DFT results

Q: What does r²SCAN give for the point defect Zn_Hf in ordered Hf0.5Zr0.5O2 in P21 (an ordered alloy) (remark: this charge state isn't settled)?
A: The net atomic charge of Zn from Bader analysis, defect charge state +1 is 1.42 e.

Q: What does r2SCAN+rVV10 give for a top Zn atom (originally bonded to 4 F and 1 O) carrying 2 CH3COO (the surface has 2 F fewer) on fluorine-passivated wurtzite ZnO(10-10) with 11.9 fluorine atoms per nm² (1.34 nm² cell) (remark: the surface is metastable, as it has a lower form)?
A: The Zn Bader charge is 1.40 e, the combined Bader charge of the ligands is -1.33 e, the Zn atom outward displacement is 1.59 angstrom, the minimum bond length of the Zn atom to the surface is 1.96 angstrom and the CN of Zn to the surface (remaining bonds, excluding ligands) is 2.